Calculated properties

Task: estimate the PBEsol result for MgY2O4 in Fd-3m (remark: without LO-TO splitting).
Answer: top optical phonon 544 cm⁻¹

Task: estimate the PBEsol result for hexagonal MgMoN2 in P6_3/mmc (-1% uniaxial strain along [0001]).
Answer: lowest optical phonon at the zone centre (negative if imaginary) 125.9 cm⁻¹, mean lattice thermal conductivity at 300 K 57.64 W/(m K), lattice thermal conductivity across the c axis at 300 K 70.60 W/(m K), lattice thermal conductivity along the c axis at 300 K 31.70 W/(m K) and mean lattice thermal conductivity at 300 K with a single isotope of each element 71.59 W/(m K)

Q: What does r2SCAN give for orthorhombic ScGa2AlN4 in Cmmm (+2% biaxial strain in the (010) plane)?
A: The energy relative to the unstrained cell is 8.228 meV/atom and the mean in-plane stress, positive in tension is 6.663 GPa.

Task: estimate the r2SCAN result for monoclinic K2HgCl4 in C2/m.
Answer: lattice constant a 14.11 Å, lattice constant b 4.190 Å, lattice constant c 8.018 Å, density 3.417 g/cm³, mean distance to the nearest neighbour 2.761 Å and β of the conventional cell 120.4 °

Q: What does HSE06 give for Yb2AgPtSb2 in P-4m2?
A: The volume is 25.3 Å³ per atom.

Q: What does LDA give for tetragonal ordered Ga0.8Al0.2As in I-4?
A: The volume is 22.2 Å³ per atom.

Task: estimate the PBEsol result for In2Al5As4Bi3 in R3m (on the lattice of In2Al5As4Sb3) (remark: without LO-TO splitting).
Answer: top optical phonon 369 cm⁻¹

Q: What does PBEsol give for orthorhombic Sc2HfO4 in Cmmm?
A: The elastic Debye temperature is 525.4 K.

Task: estimate the rVV10 result for Al4Se3S in Cm (remark: doubtful).
Answer: mean electron mass 0.43 electron masses

Q: What does PBEsol give for AgInAt4 in I-4?
A: The elastic constant C13 is 8.05 GPa, the elastic constant C33 is 14.84 GPa, the elastic constant C44 is 7.47 GPa, the Poisson's ratio (Hill average) is 0.268, the longitudinal speed of sound in a polycrystal is 1.489 km/s and the transverse speed of sound in a polycrystal is 0.838 km/s.

Q: What does LDA give for LuAlTa2O8 in P2/m (remark: doubtful: it includes the strain energy of another functional's geometry)?
A: The energy of formation is -3.34 eV per atom.

Task: estimate the PBEsol result for MgCo2Al3 in P4/mmm (on the lattice of MgRu2Al3).
Answer: resistivity times mean free path, ρλ (mean over directions) 19.63 10⁻¹⁶ Ω m², resistivity times mean free path, ρλ (in the basal plane) 18.50 10⁻¹⁶ Ω m² and resistivity times mean free path, ρλ (along c) 22.36 10⁻¹⁶ Ω m²

Q: What does HSE06 give for orthorhombic KCd2InTe2Se2 in Fmm2?
A: The highest zone-centre vibration of the computed cell is 214.0 cm⁻¹.

Q: What does PBEsol give for LuZnGa2 in P4/mmm?
A: The resistivity times mean free path, ρλ (mean over directions) is 13.35 10⁻¹⁶ Ω m², the resistivity times mean free path, ρλ (in the basal plane) is 14.00 10⁻¹⁶ Ω m², the resistivity times mean free path, ρλ (along c) is 12.21 10⁻¹⁶ Ω m², the Poisson's ratio (Hill average) is 0.213, the longitudinal speed of sound in a polycrystal is 4.248 km/s and the transverse speed of sound in a polycrystal is 2.566 km/s.

Q: What does vdW-DF give for hexagonal YFI2 in P6_3/mmc (-3% biaxial strain in the (11-20) plane)?
A: The lowest optical phonon at the zone centre (negative if imaginary) is 23.64 cm⁻¹.

Task: estimate the r2SCAN result for monoclinic Mg2Sn2P3As in C2.
Answer: volume 25.6 Å³ per atom

Q: What does WC give for tetragonal ZnNiP in I4/mmm?
A: The density of states within about 0.2 eV of the Fermi level is 0.245 states/eV per atom.

Task: estimate the PET-OMat-S (machine-learned potential) result for cubic TiTaW2 in F-43m.
Answer: bulk modulus 210 GPa

Task: estimate the r2SCAN result for tetragonal Cu2ZnGeTe4 in I-42m (-4.5% uniaxial strain along [110], other dimensions held).
Answer: mean distance to the nearest neighbour 2.539 Å, shortest distance from Ge to its first shell of neighbours 2.603 Å and longest distance from Ge to its first shell of neighbours 2.624 Å

Q: What does LDA give for CuAu-ordered copper indium sulfide in P-4m2?
A: The lowest optical phonon at the zone centre (negative if imaginary) is 68.00 cm⁻¹.

Task: estimate the LDA (VWN) result for orthorhombic TaVGa in Imma.
Answer: density of states within about 0.2 eV of the Fermi level 0.748 states/eV per atom

Q: What does PBEsol give for cubic RbLiSeO4 in F-43m?
A: The bulk modulus is 37 GPa.

Q: What does HSE06 give for cubic Cd4SiGeO8 in F-43m (on the lattice of Zn4SiGeO8)?
A: The calculated smallest direct gap is 3.928 eV.

Task: estimate the HSE06 result for rhombohedral Cs4ZnP2 in R-3m (+1.6% biaxial strain in the (0001) plane).
Answer: calculated band gap 1.42 eV